DFT results

ScCo4Cu (No. 216) was studied in DFT (r2SCAN), where its DOS(EF) equals 0.74 per eV per atom. Within r2SCAN+rVV10, GaSnBi2 (No. 123) is found to have a DOS(EF) of 0.52 per eV per atom. RuRh2Pt3 (No. 11) was studied in DFT (r2SCAN), where its DOS(EF) equals 1.26 per eV per atom. CaCu2Al4 (No. 62) was studied in DFT (r2SCAN), where its DOS(EF) equals 0.32 per eV per atom. Sr2PdPt3Sn4 (No. 115) was studied in DFT (r2SCAN), where its DOS(EF) equals 0.43 per eV per atom. Within DFT (r2SCAN), BaFeSn3 (No. 107) is found to have a DOS(EF) of 0.32 per eV per atom. Within DFT (r2SCAN), Sc5Zn4In (No. 123) is found to have a DOS(EF) of 0.63 per eV per atom. Sc5ZrNi6 (No. 65) was studied in DFT (r2SCAN), where its DOS(EF) equals 0.68 per eV per atom. Within r2SCAN+rVV10, Pt2InTe3 (P-3m1) is found to have a DOS(EF) of 0.26 per eV per atom. Hf3Zr (Imm2) was studied in DFT (r2SCAN), where its DOS(EF) equals 0.65 per eV per atom. Within DFT (r2SCAN), IrCu4Zn (No. 65) is found to have a DOS(EF) of 0.37 per eV per atom. Within DFT (r2SCAN), FeNiAl2 (P4/mmm) is found to have a DOS(EF) of 0.35 per eV per atom. La2NiAu3Al4 (No. 115) was studied in DFT (r2SCAN), where its DOS(EF) equals 0.57 per eV per atom. MoRh2Zn2 (Cmmm) was studied in DFT (r2SCAN), where its DOS(EF) equals 0.46 per eV per atom. Within DFT (r2SCAN), Ti6InGa2 (P42/mnm) is found to have a DOS(EF) of 0.39 per eV per atom. TaCoRuIr (No. 47) was studied in DFT (r2SCAN), where its DOS(EF) equals 0.65 per eV per atom. Within DFT (r2SCAN), Mg6Si2N (No. 225) is found to have a DOS(EF) of 0.42 per eV per atom. Within DFT (r2SCAN), Y5IrGe2 (No. 62) is found to have a DOS(EF) of 0.73 per eV per atom. Within DFT (r2SCAN), Ba2Ag3AuGa4 (No. 115) is found to have a DOS(EF) of 0.57 per eV per atom. Within DFT (r2SCAN), V5NiPd4 (No. 123) is found to have a DOS(EF) of 0.91 per eV per atom. Within DFT (r2SCAN), WFe2Zn (No. 225) is found to have a DOS(EF) of 0.28 per eV per atom. Within DFT (r2SCAN), Cr3NiB3 (No. 63) is found to have a DOS(EF) of 0.44 per eV per atom. Within DFT (r2SCAN), Mg2ZrSn (P4/mmm) is found to have a DOS(EF) of 0.37 per eV per atom. Within DFT (r2SCAN), ordered Cu3Sn0.5Si0.5 (No. 25) is found to have a DOS(EF) of 0.24 per eV per atom. Within DFT (r2SCAN), CuAuSe4 (No. 13) is found to have a DOS(EF) of 0.018 per eV per atom. Within DFT (r2SCAN), Sr2Ir3Al9 (No. 15) is found to have a DOS(EF) of 0.35 per eV per atom. Within r2SCAN+rVV10, Y4MgTe5 (No. 87) is found to have a DOS(EF) of 0.49 per eV per atom. Y4Se3S2 (C2/m) was studied in r2SCAN+rVV10, where its DOS(EF) equals 0.34 per eV per atom. Within DFT (r2SCAN), Pd4Pt3Ag2 (No. 12) is found to have a DOS(EF) of 1.31 per eV per atom. Ti5Sb8 (No. 98) was studied in DFT (r2SCAN), where its DOS(EF) equals 0.45 per eV per atom. Ca3Au3In (No. 62) was studied in DFT (r2SCAN), where its DOS(EF) equals 0.43 per eV per atom. La12Co5S (No. 12) was studied in r2SCAN+rVV10, where its DOS(EF) equals 0.73 per eV per atom.